DFT results

monolayer of In2S2Se adopting the α-In2Se3 structure, layer sequence Se–In–S–In–S from top to bottom, the polar form is the one with its fourfold metal below, in a form with the polarity reversed, on its own relaxed lattice by r2SCAN+rVV10 (remark: not checked against measurements) => E − E_polar -0.97 meV per 5-atom cell
monolayer of AlGaSe3 adopting the α-In2Se3 structure, layer sequence Se–Ga–Se–Al–Se from top to bottom, the polar form is the one with its fourfold metal below, in the reversed form with its fourfold metal above, on the polar form's lattice by PBEsol (remark: not checked against measurements) => E − E_polar -390.00 meV per 5-atom cell, electrostatic potential offset of the upper vacuum from the lower vacuum 1.613 V
an α-In2Se3-type monolayer of Ga2O3, in a form with sixfold metals and the middle anion off-centre, on the polar form's lattice by r2SCAN+rVV10 (remark: not checked against measurements) => E − E_polar 77.40 meV per 5-atom cell
monolayer AlGaSeTe2 in the α-In2Se3 structure (bottom to top: Te-Al-Se-Ga-Te), the polar form is the one with its fourfold metal below, in a form with one fourfold metal, as in the polar form, but sheared, on its own relaxed lattice by r2SCAN (remark: not checked against measurements; the gap closes away from the polar form, so it's sensitive to the k-mesh; the polar form is unstable) => E − E_polar -24.21 meV per 5-atom cell
monolayer of GaInS3 adopting the α-In2Se3 structure, layer sequence S–In–S–Ga–S from top to bottom, the polar form is the one with its fourfold metal below, in a form with sixfold metals and the middle anion centred (AbCaB), on its own relaxed lattice by PBEsol (remark: not checked against measurements) => E − E_polar 360.73 meV per 5-atom cell
monolayer AlGaSe2Te in the α-In2Se3 structure (bottom to top: Se-Al-Te-Ga-Se), the polar form is the one with its fourfold metal below, in a form with one fourfold metal, as in the reversed form, but sheared, on its own relaxed lattice by r2SCAN+rVV10 (remark: not checked against measurements; rough, as the gap is nearly or fully closed; the gap closes away from the polar form, so it's sensitive to the k-mesh; the polar form is unstable) => E − E_polar -236.62 meV per 5-atom cell
α-In2Se3-type Al2O3 monolayer, in a form that is polar, but stacked as AbBaC, on the polar form's lattice by LDA (remark: not checked against measurements) => E − E_polar 6.89 meV per 5-atom cell
α-In2Se3-type Ga2S3 monolayer, at -4% biaxial strain, in a form with sixfold metals and the middle anion off-centre, on the polar form's lattice by LDA (remark: not checked against measurements) => E − E_polar 45.36 meV per 5-atom cell
an α-In2Se3-type monolayer of In2Te3, in a form that is polar, but stacked as AbBaC, on the polar form's lattice by r2SCAN+rVV10 (remark: not checked against measurements) => E − E_polar 11.12 meV per 5-atom cell
an α-In2Se3-type monolayer of GaInSSe2 (Se-Ga-S-In-Se from the bottom), the polar form is the one with its fourfold metal below, in the reversed form with its fourfold metal above, on the polar form's lattice by HSE06 on r2SCAN+rVV10 geometries (remark: not checked against measurements) => E − E_polar 552.20 meV per 5-atom cell, electrostatic potential offset of the upper vacuum from the lower vacuum 1.280 V
monolayer GaInS2Se in the α-In2Se3 structure (bottom to top: S-Ga-Se-In-S), the polar form is the one with its fourfold metal below, in a form with the polarity reversed, on its own relaxed lattice by r2SCAN+rVV10 (remark: not checked against measurements) => E − E_polar 409.77 meV per 5-atom cell
monolayer of AlGaTe3 adopting the α-In2Se3 structure, layer sequence Te–Ga–Te–Al–Te from top to bottom, the polar form is the one with its fourfold metal below, in a form with one fourfold metal, as in the polar form, but sheared, on the polar form's lattice by r2SCAN (remark: not checked against measurements; the gap closes away from the polar form, so it's sensitive to the k-mesh; the polar form is unstable) => E − E_polar -13.36 meV per 5-atom cell